We ran HSE on Sc on Si's site next to Sc on Si's site in 4H-SiC in P63mc (4H polytype, charge -1, spin 1/2, on the quasi-cubic site of Si and the quasi-cubic site of Si, about C1 symmetry, nucleus: Si with 4 C at 1.81 to 1.89 Å, 1.81 Å from the atom with the most spin, mean of 2 alike) (remark: the isotropic part lacks core polarization) and found that its ²⁹Si principal hyperfine coupling constant (smallest in magnitude) is 28.6 MHz, its ²⁹Si hyperfine parameter A$_{2}$ (principal values ordered by magnitude) is 29.2 MHz and its largest-magnitude principal value of the ²⁹Si hyperfine tensor is 30.2 MHz.